1. SnTeS4 in No. 31, 2D sheet, 3-layer-thick film: TASK calculated E_gap 1.28 eV
2. YZn4Ga2 in No. 65, (110)-oriented surface, t_film = 3.9 Å: MGGAC calculated E_gap 0.00 eV
3. LaH2Cl in No. 12: vdW-DF-cx calculated E_gap 2.13 eV
4. TiPd2 in No. 139, (001)-oriented surface, t_film = 8.6 Å: BEEF-vdW calculated E_gap 0.00 eV
5. ZrMn2P2 in No. 139: r²SCAN calculated E_gap 0.00 eV
6. Rb2PdH4 in P42/mnm, (100) surface, 14.5 Å film: HSE06 calculated E_gap 4.06 eV
7. WMo2Ru3 in No. 187, (11-20)-oriented surface, t_film = 5.5 Å: HSE06 calculated E_gap 0.00 eV
8. Ir5Pt in No. 123, (101)-oriented surface, t_film = 10.6 Å: HSE06 calculated E_gap 0.00 eV